Simulation summary

Within r²SCAN+rVV10, the cerium thorium silicide CeThSi (space group I4/mmm, No. 139) is found to have a volume per atom of 25.4 Å3/atom. Within r²SCAN+U, the lithium tantalum oxide Li7Ta5O16 (space group P1, No. 1) (ISPIN = 1) is found to have a volume per atom of 10.9 Å3/atom. Within r²SCAN+U, Cr7Ho8TeO32 (space group I222, No. 23) (remark: 4f moments left out) is found to have a max. atomic moment of 1.45 μB, a saturation magnetization of 0.15 T and a ferromagnetic stabilization energy relative to the lowest competing magnetic order of 3 meV per magnetic atom. Within r2SCAN, Bi2Si2O7 (space group P21/c) is found to have a formation energy of -2.25 eV/atom.